gaseous OsS, name: osmium monosulfide by PBE0-D3(BJ)//ωB97X-D3(BJ) (remark: not checked against measurements; a ground state's spin is unsure) -> IP_ad 8.20 eV
gaseous RuS, name: ruthenium monosulfide by PBE0-D3(BJ)//ωB97X-D3(BJ) (remark: not checked against measurements; a ground state's spin is unsure) -> IP_ad 8.31 eV
gaseous MnOCl, name: chlorooxomanganese by r2SCAN-D4//ωB97X-D3(BJ) (remark: not checked against measurements; a ground state's spin is unsure) -> adiabatic ionisation energy to the rearranged cation 10.16 eV
gaseous Zn(NHMe), name: (methylamido)zinc by B2GP-PLYP-D3(BJ)//ωB97X-D3(BJ) (remark: not checked against measurements; a ground state's spin is unsure; the ion is at best metastable) -> IP_ad 7.63 eV
gaseous CHBrI2, name: bromodiiodomethane by B2GP-PLYP-D3(BJ)//ωB97X-D3(BJ) (remark: not checked against measurements) -> adiabatic ionisation energy to the rearranged cation 9.06 eV, electron affinity (vertical) 0.72 eV, adiabatic electron affinity (AEA) 1.42 eV, E(neutral) − E(anion) at the anion's equilibrium geometry 2.42 eV
gaseous Cl2O, name: dichlorine monoxide by CCSD(T)//ωB97X-D3(BJ) -> IP_ad 10.86 eV
gaseous Ni(MeCp)(allyl), name: (allyl)(methylcyclopentadienyl)nickel by r2SCAN-D4//ωB97X-D3(BJ) (remark: not checked against measurements) -> adiabatic ionisation energy to the rearranged cation 7.17 eV, adiabatic electron affinity (AEA) 0.15 eV
gaseous Htriaz, name: 1,3-diisopropyltriazene by PBE0-D3(BJ)//ωB97X-D3(BJ) (remark: not checked against measurements; the ion is at best metastable) -> adiabatic ionisation energy to the rearranged cation 7.12 eV